Computed values

Formula & Symmetry & Case & Method & Result \\
\hline
MgGa2SnN4 & I-42m & - & HSE12s & lowest zone-center optical phonon frequency (negative if imaginary) 186.8 cm^-1 \\
LiSrSb & P63/mmc, no. 194 & - & DFT-PBEsol & lowest zone-center optical phonon frequency (negative if imaginary) 71.06 cm^-1; strong optical absorption onset E_onset at 10 μm⁻¹ 1.859 eV; R at 589 nm 46.82 %; optical constant n at 589 nm 4.988; optical extinction coefficient at a wavelength of 589 nm 1.290; optical constant n at 193 nm 0.866 \\
CdHgZn2Se4 & P-42m, no. 111 & on the lattice of CdHgZn2S4 & Stillinger-Weber (force field) & lowest zone-center optical phonon frequency (negative if imaginary) 72.33 cm^-1 \\
MgZnSSe & R3m & +3% biaxial strain in the (10-10) plane, other dimensions held & DFT-PBEsol & lowest zone-center optical phonon frequency (negative if imaginary) 41.40 cm^-1 \\
In4PAsSb2 & R3m & at 1.5 GPa & DFT-r2SCAN & lowest zone-center optical phonon frequency (negative if imaginary) 28.27 cm^-1 \\
In4As3Bi & P-43m, no. 215 & - & GFN1-xTB (tight binding) & lowest zone-center optical phonon frequency (negative if imaginary) 11.65 cm^-1 \\
Rb2NaCaF6 & Fm-3m, no. 225 & - & DFT-r2SCAN & lowest zone-center optical phonon frequency (negative if imaginary) -34.90 cm^-1 \\
Cs2Pb2BrCl5 & Cm, no. 8 & - & DFT-PBEsol & lowest zone-center optical phonon frequency (negative if imaginary) 25.77 cm^-1; average ε∞ 3.707; long-wavelength refractive index n∞ averaged over polarisation directions 1.925 \\